DFT results

At the GGA-PBEsol level, 3-atom tantalum cluster on the (111) surface of platinum (most favorable adsorption geometry found, cluster unreacted with the surface) (remark: the same calculation in r2SCAN+rVV10 missed its lab check; rests on an intact structure that is metastable against reacting with the surface) shows a cluster binding energy per atom vs. separated adatoms on the surface (positive = bound) of -0.45 eV, an adatom detachment energy (one atom, final state an isolated adatom) of -0.50 eV, an E$_f$/atom, referenced to the bulk metal of 0.66 eV and an average energy per atom needed to remove all atoms of the cluster from the surface to vacuum as free atoms of 8.27 eV.
At the GGA-PBEsol level, 4-atom Bi nanocluster on adsorbate-free beta-Si$_3$N$_4$(0001) (most favorable adsorption geometry found, cluster unreacted with the surface) (remark: the same calculation in r2SCAN+rVV10 missed its lab check; the surface is metastable, as it has a lower form) shows a cluster binding energy per atom vs. separated adatoms on the surface (positive = bound) of 0.82 eV, an adatom detachment energy (one atom, final state an isolated adatom) of 0.96 eV, an average energy per atom needed to remove all atoms of the cluster from the surface to vacuum as free atoms of 3.89 eV and an E_2 + E_2 − E$_N$ (adsorbed clusters, N the total number of atoms) of 0.79 eV.
At the GGA-PBEsol level, a cluster of 6 nickel atoms on a silanized, (101)-oriented α-cristobalite SiO$_2$ substrate with 2.4 trimethylsilyloxy and 2.4 OH groups per square nanometre (most favorable adsorption geometry found, cluster unreacted with the surface) (remark: the same calculation in r2SCAN+rVV10 missed its lab check; may include a change of the surface itself; an atom lies within the surface; includes the cost of raising sunken adatoms to the surface; rests on an intact structure that is metastable against reacting with the surface) shows a cluster binding energy per atom vs. separated adatoms on the surface (positive = bound) of 0.91 eV and an adatom detachment energy (one atom, final state an isolated adatom) of 1.55 eV.
According to GGA-PBEsol, a 4-atom Au cluster on monolayer MoTe2 (lowest form found, unreacted with the surface) (remark: the same calculation in r2SCAN+rVV10 missed its lab check) has a cluster binding energy per atom vs. separated adatoms on the surface (positive = bound) of 0.93 eV, an adatom detachment energy (one atom, final state an isolated adatom) of 1.53 eV, an E$_f$/atom, referenced to the bulk metal of 1.32 eV, an average energy per atom needed to remove all atoms of the cluster from the surface to vacuum as free atoms of 2.42 eV and an E_2 + E_2 − E$_N$ (adsorbed clusters, N the total number of atoms) of 1.34 eV.
According to rev-vdW-DF2, Al_3 adsorbed on pristine rutile TiO$_2$(110) (most favorable adsorption geometry found, cluster unreacted with the surface) (remark: the same calculation in r2SCAN+rVV10 missed its lab check; an atom lies within the surface; the lowest form lies wholly beneath the top layer; the intact adatom is only metastable; the program warned about an electronic state; depends on the slab's thickness) has a cluster binding energy per atom vs. separated adatoms on the surface (positive = bound) of -0.37 eV and an adatom detachment energy (one atom, final state an isolated adatom) of -0.84 eV.
According to r2SCAN+rVV10, 5-atom rhenium cluster on the (111) surface of silver (most favorable adsorption geometry found, cluster unreacted with the surface) (remark: this method missed its lab check; rests on an intact structure that is metastable against reacting with the surface) has a cluster binding energy per atom vs. separated adatoms on the surface (positive = bound) of 2.73 eV, an adatom detachment energy (one atom, final state an isolated adatom) of 3.59 eV, an E$_f$/atom, referenced to the bulk metal of 3.02 eV, an average energy per atom needed to remove all atoms of the cluster from the surface to vacuum as free atoms of 4.94 eV and an E_3 + E_2 − E$_N$ (adsorbed clusters, N the total number of atoms) of 4.72 eV.
At the GGA-PBEsol level, Nb4 on S-deficient monolayer MoS$_2$ (freestanding, one S vacancy per 16 top S sites) (most favorable adsorption geometry found, cluster unreacted with the surface) (remark: the same calculation in r2SCAN+rVV10 missed its lab check; each separated part has a vacancy of its own; rests on an intact structure that is metastable against reacting with the surface; the flat form isn't level) shows a cluster binding energy per atom vs. separated adatoms on the surface (positive = bound) of -0.30 eV, an adatom detachment energy (one atom, final state an isolated adatom) of 0.22 eV and an E_2 + E_2 − E$_N$ (adsorbed clusters, N the total number of atoms) of -0.33 eV.
At the GGA-PBEsol level, Au_3 cluster on TiN(111) with F at 100% of the next-layer N sites (most favorable adsorption geometry found, cluster unreacted with the surface) (remark: the same calculation in r2SCAN+rVV10 missed its lab check; the intact adatom is only metastable; rests on an intact structure that is metastable against reacting with the surface; an idealized termination) shows a cluster binding energy per atom vs. separated adatoms on the surface (positive = bound) of 1.21 eV and an adatom detachment energy (one atom, final state an isolated adatom) of 1.43 eV.
According to r2SCAN+rVV10, a 2-atom Pt cluster on bare wurtzite ZnO(10-10) (lowest form found, unreacted with the surface) (remark: this method missed its lab check; the intact adatom is only metastable) has a cluster binding energy per atom vs. separated adatoms on the surface (positive = bound) of 0.62 eV and an adatom detachment energy (one atom, final state an isolated adatom) of 1.24 eV.
According to r2SCAN+rVV10, a 5-atom Nb cluster on Ru(0001), with a full layer of H in fcc hollows (lowest form found, unreacted with the surface) (remark: this method missed its lab check; a larger cell may hold a lower, longer shape; rests on an intact structure that is metastable against reacting with the surface) has a cluster binding energy per atom vs. separated adatoms on the surface (positive = bound) of 0.16 eV, an adatom detachment energy (one atom, final state an isolated adatom) of 0.41 eV, an E$_f$/atom, referenced to the bulk metal of 1.39 eV, an average energy per atom needed to remove all atoms of the cluster from the surface to vacuum as free atoms of 5.37 eV and an E_3 + E_2 − E$_N$ (adsorbed clusters, N the total number of atoms) of 1.37 eV.
At the r2SCAN+rVV10 level, a 6-atom Mn cluster on bare TaC(100) (lowest form found, unreacted with the surface) (remark: this method missed its lab check) shows a cluster binding energy per atom vs. separated adatoms on the surface (positive = bound) of 0.82 eV, an adatom detachment energy (one atom, final state an isolated adatom) of 1.08 eV, an average energy per atom needed to remove all atoms of the cluster from the surface to vacuum as free atoms of 3.01 eV, an E_4 + E_2 − E$_N$ (adsorbed clusters, N the total number of atoms) of 0.99 eV and an E_3 + E_3 − E$_N$ (adsorbed clusters, N the total number of atoms) of 1.41 eV.
At the GGA-PBEsol level, Fe_6 supported on single-layer h-BN (most favorable adsorption geometry found, cluster unreacted with the surface) (remark: the same calculation in r2SCAN+rVV10 missed its lab check) shows a cluster binding energy per atom vs. separated adatoms on the surface (positive = bound) of 2.70 eV, an adatom detachment energy (one atom, final state an isolated adatom) of 3.98 eV, an E$_f$/atom, referenced to the bulk metal of 2.39 eV, an average energy per atom needed to remove all atoms of the cluster from the surface to vacuum as free atoms of 3.27 eV, an E_4 + E_2 − E$_N$ (adsorbed clusters, N the total number of atoms) of 5.07 eV and an E_3 + E_3 − E$_N$ (adsorbed clusters, N the total number of atoms) of 4.51 eV.
According to r2SCAN+rVV10, a 6-atom Mg cluster on the bare GaAs(110) surface (most favorable adsorption geometry found, cluster unreacted with the surface) (remark: this method missed its lab check; the flat form isn't level) has a cluster binding energy per atom vs. separated adatoms on the surface (positive = bound) of 0.08 eV, an adatom detachment energy (one atom, final state an isolated adatom) of 0.00 eV, an E$_f$/atom, referenced to the bulk metal of 0.10 eV, an average energy per atom needed to remove all atoms of the cluster from the surface to vacuum as free atoms of 1.71 eV and an E_3 + E_3 − E$_N$ (adsorbed clusters, N the total number of atoms) of 0.44 eV.
At the r2SCAN+rVV10 level, a 3-atom Re cluster on the bare MgO(100) surface (most favorable adsorption geometry found, cluster unreacted with the surface) (remark: this method missed its lab check) shows a cluster binding energy per atom vs. separated adatoms on the surface (positive = bound) of 2.29 eV, an adatom detachment energy (one atom, final state an isolated adatom) of 3.51 eV, an E$_f$/atom, referenced to the bulk metal of 4.52 eV and an average energy per atom needed to remove all atoms of the cluster from the surface to vacuum as free atoms of 3.44 eV.
At the GGA-PBEsol level, 5-atom iron cluster on the (0001) surface of titanium (most favorable adsorption geometry found, cluster unreacted with the surface) (remark: the same calculation in r2SCAN+rVV10 missed its lab check; includes a change of the slab's own moment; a larger cell may hold a lower, longer shape; the program warned about an electronic state; the slab's magnetism may be an artefact; its magnetic state differs between methods) shows a cluster binding energy per atom vs. separated adatoms on the surface (positive = bound) of 0.07 eV, an adatom detachment energy (one atom, final state an isolated adatom) of 0.20 eV, an E$_f$/atom, referenced to the bulk metal of 0.32 eV and an average energy per atom needed to remove all atoms of the cluster from the surface to vacuum as free atoms of 5.33 eV.
At the r2SCAN+rVV10 level, a 5-atom Re cluster on θ-TaN(0001), with a full layer of NH in the places of the next N (lowest form found, unreacted with the surface) (remark: this method missed its lab check; rests on an intact structure that is metastable against reacting with the surface; the program warned about an electronic state; the slab's magnetism may be an artefact; an idealized termination) shows a cluster binding energy per atom vs. separated adatoms on the surface (positive = bound) of 1.34 eV, an adatom detachment energy (one atom, final state an isolated adatom) of 2.08 eV, an E$_f$/atom, referenced to the bulk metal of 3.36 eV, an average energy per atom needed to remove all atoms of the cluster from the surface to vacuum as free atoms of 4.60 eV and an E_3 + E_2 − E$_N$ (adsorbed clusters, N the total number of atoms) of 1.47 eV.
According to rev-vdW-DF2, Mg_4 on hydroxylated m-HfO$_2$($\bar{1}$11) (2.3 terminal and 2.3 bridging OH groups per nm²) (most favorable adsorption geometry found, cluster unreacted with the surface) (remark: the same calculation in r2SCAN+rVV10 missed its lab check) has a cluster binding energy per atom vs. separated adatoms on the surface (positive = bound) of 0.29 eV, an adatom detachment energy (one atom, final state an isolated adatom) of 0.55 eV, an E$_f$/atom, referenced to the bulk metal of 0.51 eV, an average energy per atom needed to remove all atoms of the cluster from the surface to vacuum as free atoms of 0.86 eV and an E_2 + E_2 − E$_N$ (adsorbed clusters, N the total number of atoms) of 0.49 eV.
At the GGA-PBEsol level, a 4-atom Zn cluster on bare ZrN(100) (lowest form found, unreacted with the surface) (remark: the same calculation in r2SCAN+rVV10 missed its lab check) shows a cluster binding energy per atom vs. separated adatoms on the surface (positive = bound) of 0.33 eV, an adatom detachment energy (one atom, final state an isolated adatom) of 0.62 eV, an E$_f$/atom, referenced to the bulk metal of 0.55 eV, an average energy per atom needed to remove all atoms of the cluster from the surface to vacuum as free atoms of 1.03 eV and an E_2 + E_2 − E$_N$ (adsorbed clusters, N the total number of atoms) of 0.80 eV.
At the rev-vdW-DF2 level, Pd_3/1T-HfS$_2$ (monolayer) (most favorable adsorption geometry found, cluster unreacted with the surface) (remark: the same calculation in r2SCAN+rVV10 missed its lab check) shows a cluster binding energy per atom vs. separated adatoms on the surface (positive = bound) of -0.19 eV, an E$_f$/atom, referenced to the bulk metal of 0.82 eV and an average energy per atom needed to remove all atoms of the cluster from the surface to vacuum as free atoms of 3.21 eV.
According to r2SCAN+rVV10, a supported W_2 cluster on bare m-WO$_3$(001) (most favorable adsorption geometry found, cluster unreacted with the surface) (remark: this method missed its lab check; may include a change of the surface itself; an atom lies within the surface; rests on an intact structure that is metastable against reacting with the surface) has a cluster binding energy per atom vs. separated adatoms on the surface (positive = bound) of -0.64 eV, an adatom detachment energy (one atom, final state an isolated adatom) of -1.27 eV, an E$_f$/atom, referenced to the bulk metal of 2.47 eV and an average energy per atom needed to remove all atoms of the cluster from the surface to vacuum as free atoms of 5.89 eV.
At the r2SCAN+rVV10 level, a 6-atom Ta cluster on bare GaN(10-10) (lowest form found, unreacted with the surface) (remark: this method missed its lab check; the intact adatom is only metastable; a larger cell may hold a lower, longer shape; rests on an intact structure that is metastable against reacting with the surface; the flat form isn't level) shows a cluster binding energy per atom vs. separated adatoms on the surface (positive = bound) of 0.41 eV and an adatom detachment energy (one atom, final state an isolated adatom) of 0.53 eV.
At the RPBE level, a 6-atom Fe cluster on Mo(110) (lowest form found, unreacted with the surface) (remark: the same calculation in r2SCAN+rVV10 missed its lab check) shows a cluster binding energy per atom vs. separated adatoms on the surface (positive = bound) of 0.30 eV, an adatom detachment energy (one atom, final state an isolated adatom) of 0.48 eV, an E$_f$/atom, referenced to the bulk metal of 0.20 eV, an average energy per atom needed to remove all atoms of the cluster from the surface to vacuum as free atoms of 4.07 eV, an E_4 + E_2 − E$_N$ (adsorbed clusters, N the total number of atoms) of 0.51 eV and an E_3 + E_3 − E$_N$ (adsorbed clusters, N the total number of atoms) of 0.65 eV.
According to HSE06+D3(BJ)//r2SCAN+rVV10, Nb_6/CH$_3$–Si(111) (one CH$_3$ on each top-layer Si atom) (most favorable adsorption geometry found, cluster unreacted with the surface) (remark: the same calculation in r2SCAN+rVV10 missed its lab check; an atom lies within the surface; may include a change of the surface itself; includes the cost of raising sunken adatoms to the surface; rests on an intact structure that is metastable against reacting with the surface) has a cluster binding energy per atom vs. separated adatoms on the surface (positive = bound) of 0.78 eV.
According to RPBE, a 2-atom Fe cluster on the bare TiC(100) surface (most favorable adsorption geometry found, cluster unreacted with the surface) (remark: the same calculation in r2SCAN+rVV10 missed its lab check) has a cluster binding energy per atom vs. separated adatoms on the surface (positive = bound) of 0.25 eV, an adatom detachment energy (one atom, final state an isolated adatom) of 0.50 eV, an E$_f$/atom, referenced to the bulk metal of 1.42 eV and an average energy per atom needed to remove all atoms of the cluster from the surface to vacuum as free atoms of 2.85 eV.
According to HSE06+D3(BJ)//r2SCAN+rVV10, a 4-atom Mg cluster on hydroxylated α-Al2O3(0001), with 15.3 bridging OH per nm² (lowest form found, unreacted with the surface) (remark: the same calculation in r2SCAN+rVV10 missed its lab check; may include a change of the surface itself) has a cluster binding energy per atom vs. separated adatoms on the surface (positive = bound) of 0.31 eV, an average energy per atom needed to remove all atoms of the cluster from the surface to vacuum as free atoms of 0.89 eV and an E_2 + E_2 − E$_N$ (adsorbed clusters, N the total number of atoms) of 1.28 eV.
According to r2SCAN+rVV10, 2-atom manganese cluster on the (100) surface of copper (most favorable adsorption geometry found, cluster unreacted with the surface) (remark: this method missed its lab check) has a cluster binding energy per atom vs. separated adatoms on the surface (positive = bound) of 0.15 eV, an adatom detachment energy (one atom, final state an isolated adatom) of 0.29 eV and an average energy per atom needed to remove all atoms of the cluster from the surface to vacuum as free atoms of 2.97 eV.
According to r2SCAN+rVV10, a 3-atom Fe cluster on bare AlN(10-10) (lowest form found, unreacted with the surface) (remark: this method missed its lab check) has a cluster binding energy per atom vs. separated adatoms on the surface (positive = bound) of 0.55 eV, an adatom detachment energy (one atom, final state an isolated adatom) of 0.89 eV, an E$_f$/atom, referenced to the bulk metal of 1.61 eV and an average energy per atom needed to remove all atoms of the cluster from the surface to vacuum as free atoms of 3.27 eV.
According to HSE06+D3(BJ)//r2SCAN+rVV10, Zn_4 on clean Ge(100)-p(2×2) with buckled dimers (most favorable adsorption geometry found, cluster unreacted with the surface) (remark: the same calculation in r2SCAN+rVV10 missed its lab check; may include a change of the surface itself) has a cluster binding energy per atom vs. separated adatoms on the surface (positive = bound) of 0.21 eV, an average energy per atom needed to remove all atoms of the cluster from the surface to vacuum as free atoms of 1.30 eV and an E_2 + E_2 − E$_N$ (adsorbed clusters, N the total number of atoms) of 0.32 eV.
According to RPBE, 4-atom Mn nanocluster on adsorbate-free beta-Mo$_2$N(001) (most favorable adsorption geometry found, cluster unreacted with the surface) (remark: the same calculation in r2SCAN+rVV10 missed its lab check) has a cluster binding energy per atom vs. separated adatoms on the surface (positive = bound) of 0.32 eV, an average energy per atom needed to remove all atoms of the cluster from the surface to vacuum as free atoms of 2.59 eV and an E_2 + E_2 − E$_N$ (adsorbed clusters, N the total number of atoms) of 0.92 eV.
At the rev-vdW-DF2 level, Ag_3/1T-SnS$_2$ (monolayer) (most favorable adsorption geometry found, cluster unreacted with the surface) (remark: the same calculation in r2SCAN+rVV10 missed its lab check) shows a cluster binding energy per atom vs. separated adatoms on the surface (positive = bound) of 0.12 eV, an adatom detachment energy (one atom, final state an isolated adatom) of 0.70 eV, an E$_f$/atom, referenced to the bulk metal of 0.94 eV and an average energy per atom needed to remove all atoms of the cluster from the surface to vacuum as free atoms of 1.82 eV.
At the RPBE level, a 2-atom Sn cluster on the bare RuAl(110) surface (most favorable adsorption geometry found, cluster unreacted with the surface) (remark: the same calculation in r2SCAN+rVV10 missed its lab check) shows a cluster binding energy per atom vs. separated adatoms on the surface (positive = bound) of -0.06 eV, an adatom detachment energy (one atom, final state an isolated adatom) of -0.11 eV and an average energy per atom needed to remove all atoms of the cluster from the surface to vacuum as free atoms of 3.76 eV.
At the r2SCAN+rVV10 level, 6-atom manganese cluster on the (111) surface of aluminum (most favorable adsorption geometry found, cluster unreacted with the surface) (remark: this method missed its lab check; a larger cell may hold a lower, longer shape; rests on an intact structure that is metastable against reacting with the surface) shows a cluster binding energy per atom vs. separated adatoms on the surface (positive = bound) of 0.57 eV, an adatom detachment energy (one atom, final state an isolated adatom) of 0.75 eV, an average energy per atom needed to remove all atoms of the cluster from the surface to vacuum as free atoms of 2.71 eV, an E_4 + E_2 − E$_N$ (adsorbed clusters, N the total number of atoms) of 1.05 eV and an E_3 + E_3 − E$_N$ (adsorbed clusters, N the total number of atoms) of 0.89 eV.